First-principles data

the reaction CH3C(C)CHC(CH3)CHO* → CH3C(C)CC(CH3)CHO* + H* on Ru(10-11) by harmonic transition-state theory on RPBE//rev-vdW-DF2 -> log10 of the forward rate constant in s⁻¹ (200 °C) 7.2, log10 of the forward rate constant in s⁻¹ (300 °C) 8.3, log10 of the forward rate constant in s⁻¹ (400 °C) 9.0, log10 of the backward rate constant in s⁻¹ (300 °C, per site at unit coverages) 4.7
ZrSi2 (Cmcm), (111) surface, outer planes as cut: Si/Zr/Zr/Si at depths of 0.0/0.1/0.9/1.0 Å, axes: 3.7 × 14.8 × 3.7 Å by r²SCAN+rVV10//rev-vdW-DF2 (remark: not checked against measurements) -> work function 3.98 eV [measured: ZrSi2 (Cmcm): work function = 3.95 eV]
O vacancy at the 180° domain wall on (010) in polar orthorhombic (Pca2₁) HfO2, locally Pbca boundary, tetragonal motif reversed, polar layers not offset, defect with charge +2 at (0.25, 0.75, 0.25) in the paraelectric parent cell, O site in 3-fold coordination, 53 Å² of boundary per defect, boundary motion via O ions crossing the metal-atom plane by r²SCAN on r²SCAN+rVV10 geometries (remark: not checked against measurements) -> barrier for the same area of wall without the defect 0.856 eV
α-quartz SiO2(0001) with 9.7 F per nm², band of the Si-F stretch of F bonded to Si (the lower in wavenumber of 2 such; one mode per cell), in-plane cell area of 1.4 nm² by r²SCAN+rVV10 (remark: not checked against measurements) -> infrared intensity (per cell, field normal to the surface) 130 km/mol